Relaxed structures from a DFT study of Co substituting for Ni at the (011) twin boundary in MnP-type NiSi

They can include metastable forms and reference structures, such as a clean host or a free molecule. Learned potentials proposed many of the starting structures, and made any amorphous part.

A slab (CoNi79Si80), relaxed in r2SCAN with the first 24 atoms held:
160
Lattice="5.111 6.4961 0 -5.111 6.4961 0 0 0 40.47" pbc="T T F"
Si -0.293 2.347 19.711
Si 0.298 5.595 19.711
Si -0.293 8.843 19.711
Si 0.298 12.091 19.711
Si -2.95 4.055 20.719
Si 2.161 4.055 20.719
Si -2.156 7.303 20.719
Si 2.955 7.303 20.719
Ni 1.278 2.13 21.662
Ni -1.276 2.772 21.68
Ni -1.273 5.379 21.662
Ni 3.838 5.378 21.662
Ni -3.829 6.02 21.68
Ni 1.282 6.02 21.68
Ni 1.278 8.627 21.662
Ni -1.276 9.268 21.68
Si -0.399 0.802 22.62
Si 0.404 4.05 22.62
Si -0.399 7.298 22.62
Si 0.404 10.546 22.62
Si -2.842 5.568 23.636
Si 2.269 5.568 23.636
Si -2.263 8.816 23.636
Si 2.848 8.816 23.636
Si -2.956 5.702 6.501
Si 2.155 5.701 6.501
Si -2.151 8.95 6.503
Si 2.961 8.95 6.502
Ni 1.283 3.755 7.285
Ni -1.278 7.003 7.285
Ni 3.832 7.003 7.285
Ni 1.283 10.251 7.285
Ni -1.343 4.392 7.513
Ni -3.763 7.64 7.513
Ni 1.348 7.64 7.513
Ni -1.343 10.888 7.513
Si -0.347 2.455 8.21
Si 0.352 5.703 8.21
Si -0.347 8.951 8.21
Si 0.352 12.199 8.21
Si -2.885 4.217 9.26
Si 2.226 4.217 9.261
Si -2.221 7.465 9.26
Si 2.89 7.465 9.26
Ni 1.233 2.283 10.026
Ni -1.228 5.531 10.027
Ni 3.883 5.531 10.027
Ni 1.233 8.779 10.027
Ni -1.305 2.858 10.344
Ni -3.801 6.106 10.344
Ni 1.31 6.106 10.344
Ni -1.305 9.354 10.344
Si -0.355 0.921 11.129
Si 0.36 4.169 11.128
Si -0.355 7.417 11.129
Si 0.36 10.666 11.128
Si -2.197 5.811 12.092
Si 2.914 5.811 12.093
Si -2.909 9.059 12.092
Si 2.202 9.059 12.092
Ni -1.236 3.867 12.881
Ni -3.87 7.116 12.881
Ni 1.241 7.115 12.881
Ni -1.236 10.364 12.881
Ni 1.319 4.452 13.208
Ni -1.314 7.7 13.208
Ni 3.797 7.7 13.208
Ni 1.319 10.948 13.208
Si 0.365 2.508 13.998
Si -0.36 5.755 13.998
Si 0.365 9.004 13.998
Si -0.36 12.252 13.998
Si -2.194 4.116 14.962
Si 2.917 4.116 14.961
Si -2.912 7.364 14.962
Si 2.199 7.364 14.962
Ni -1.236 2.171 15.737
Ni -3.87 5.419 15.738
Ni 1.241 5.419 15.737
Ni -1.236 8.667 15.737
Ni 1.317 2.751 16.085
Ni -1.312 5.999 16.085
Ni 3.799 5.999 16.084
Ni 1.317 9.247 16.085
Si 0.368 0.804 16.876
Si -0.363 4.052 16.875
Si 0.368 7.3 16.876
Si -0.364 10.548 16.875
Si -2.904 5.648 17.825
Si 2.207 5.648 17.825
Si -2.202 8.896 17.825
Si 2.909 8.896 17.825
Ni 1.243 3.716 18.601
Ni -1.238 6.965 18.601
Ni 3.874 6.964 18.6
Ni 1.243 10.213 18.6
Ni -1.333 4.27 18.977
Ni -3.772 7.519 18.977
Ni 1.339 7.518 18.977
Ni -1.334 10.767 18.977
Ni -1.215 4.239 24.357
Ni -3.89 7.486 24.354
Ni 1.221 7.487 24.358
Ni -1.215 10.735 24.355
Ni 1.318 3.691 24.742
Ni -1.312 6.94 24.744
Ni 3.799 6.94 24.744
Ni 1.318 10.188 24.744
Si -0.34 2.371 25.514
Si 0.347 5.619 25.515
Si -0.339 8.867 25.517
Si 0.347 12.116 25.516
Si -2.187 4.018 26.465
Si 2.924 4.018 26.464
Si -2.918 7.267 26.465
Si 2.189 7.265 26.467
Ni 1.243 2.716 27.265
Ni -1.237 5.961 27.263
Ni 3.872 5.963 27.265
Ni 1.244 9.21 27.273
Ni -1.318 2.132 27.592
Ni -3.788 5.383 27.597
Ni 1.319 5.38 27.596
Ni -1.314 8.629 27.597
Si 0.352 0.829 28.369
Si -0.35 4.072 28.38
Si 0.352 7.318 28.383
Si -0.352 10.573 28.372
Si -2.18 5.68 29.347
Si 2.92 5.677 29.344
Si -2.914 8.924 29.343
Si 2.204 8.924 29.348
Ni 1.252 4.366 30.13
Ni -1.246 7.619 30.141
Ni 3.866 7.614 30.133
Ni 1.254 10.864 30.114
Ni -1.313 3.793 30.445
Ni -3.789 7.029 30.421
Ni 1.329 7.035 30.439
Ni -1.321 10.28 30.434
Si 0.342 2.467 31.206
Si -0.318 5.73 31.235
Si 0.343 8.975 31.207
Si -0.331 12.215 31.204
Si -2.909 3.96 32.246
Si 2.212 3.975 32.262
Si -2.231 7.22 32.254
Si 2.886 7.193 32.272
Ni -3.904 5.901 32.948
Co 1.195 5.891 32.945
Ni -1.211 2.645 32.955
Ni -1.209 9.146 32.952
Ni 1.269 2.022 33.198
Ni -1.318 5.268 33.182
Ni 3.845 5.264 33.187
Ni 1.286 8.535 33.191
Si 0.4 3.997 33.896
Si -0.369 7.201 33.895
Si -0.404 0.71 33.955
Si 0.404 10.469 33.967
